Calculated properties

Crystal; Space group; System; Functional; Remark; Result
thermal ALD of CuAl2 on Al-terminated θ-CuAl2(001) from Cu(P(CH3)3)Cp, then Al(N(CH3)2)3, then H2; -; doses: 10 Pa for 2 s then 100 Pa for 10 s then 100 Pa for 10 s, with 5 s purges; a mean-field microkinetic model on RPBE//rev-vdW-DF2 (worse than guessing on published processes); "this model missed its lab check; the precursor already loosens a ligand as it lands; the model has no sink for the precursor's carbon, so any that stays limits growth; saturation is unsure, as dense layers rebuild the surface; self-limited growth, off the film's composition, with solid C favoured; not yet steady"; "net Al growth per cycle (300 °C) -0.15 atoms/nm²; net Cu growth per cycle (300 °C) 0.17 atoms/nm²"
Si(001)-supported HfO2/SiO2 containing Al dopants; -; "O atom (bonded to 2 Si at 1.62 to 1.63 Å with an angle of 125°; 2.5 Å into the amorphous SiO2 from the SiO2/HfO2 interface nearest the channel's upper face) in a stack"; PBEsol ΔSCF on HSE06 geometries; "atoms' shifts narrowly missed their lab check; one small model of the interface"; "core-level O 1s binding-energy shift (relative to the mean line inside the amorphous SiO2 on the channel's upper face) 0.27 eV; initial-state part of the O 1s shift (relative to the mean line inside the amorphous SiO2 on the channel's upper face) 0.27 eV; final-state (screening) part of the O 1s shift (relative to the mean line inside the amorphous SiO2 on the channel's upper face) 0.00 eV"
beta-Si3N4; P63/m; Si on N's site next to interstitial O, charge -1, on the N site with 3 Si at 1.73 to 1.74 Å; r2SCAN; "such values missed their lab check; the frozen core may make Si's shifts 10 to 20% too large"; "initial-state Si 2p binding-energy shift from the perfect crystal (one atom 0.8 Å from the defect's centre) -3.73 eV; initial-state Si 2p binding-energy shift from the perfect crystal (one atom 2.2 Å from the defect's centre) -0.41 eV; initial-state Si 2p binding-energy shift from the perfect crystal (mean over 2 atoms 2.4 Å from the defect's centre) -1.62 eV; initial-state Si 2p binding-energy shift from the perfect crystal (one atom 2.6 Å from the defect's centre) -1.01 eV; initial-state Si 2p binding-energy shift from the perfect crystal (mean over 2 atoms 3.8 Å from the defect's centre) -0.45 eV"
WO3; No. 14; As at an interstitial site; DD-RSH-CAM + a hydrogenic model with r²SCAN's band mass; "a lower state may be missing; this method missed its lab check"; "transition level above valence band (+3/+2) 3.78 eV; transition level below conduction band (+3/+2) 0.11 eV; transition level above valence band (+2/+1) 3.84 eV; transition level below conduction band (+2/+1) 0.05 eV; transition level above valence band (+1/0) 3.88 eV; transition level below conduction band (+1/0) 0.01 eV"
amorphous InGaZnO4 of low density (4.75 g/cm³); -; "O atom (bonded to 3 Ga; 2.10 Å from the defect) at an O vacancy (charge +2; the missing O was bonded to 2 In and 1 Ga; nearest metals Ga at 2.0 Å, In at 2.4 Å, Zn at 2.8 Å, Ga at 2.8 Å and In at 2.8 Å)"; LAK on r²SCAN geometries; "such values missed their lab check; a learned potential made the glass; includes a lasting rearrangement of the glass"; quadrupole coupling C_Q of ¹⁷O 5.37 MHz
3C-SiC (F-43m) with N on 6.25% of the C sites (3.0×10²¹ cm⁻³); -; periodic array of neutral dopants, at the undoped r2SCAN lattice, no spin-orbit coupling; LAK on r²SCAN geometries; the same calculation in HSE06 missed its lab check; "optical effective mass (undoped host with as many electrons in rigid bands) 0.419 m_e; unscreened plasma energy (undoped host with as many electrons in rigid bands) 3.15 eV"
amorphous In-Zn-O with In:Zn = 1:3; -; "Zn atom (bonded to 4 O; 3.63 Å from the defect) at interstitial H (charge -1; as H on metal; nearest metals Zn at 1.7 Å, In at 1.9 Å, Zn at 2.6 Å, Zn at 2.8 Å and Zn at 3.2 Å)"; r2SCAN; "such values missed their lab check; a learned potential made the glass; usually not the lowest form at this charge"; "quadrupole coupling C_Q of ⁶⁷Zn -26.6 MHz; field-gradient asymmetry η 0.77"
HfCl4 adsorbed on the clean In0.5Ga0.5As(110) surface; -; undissociated, 0.69 molecules/nm²; rev-vdW-DF2//r²SCAN+rVV10; "the same calculation in r2SCAN+rVV10 missed its lab check; the alloy is an ordered stand-in"; adsorption energy (negative if bound) -0.95 eV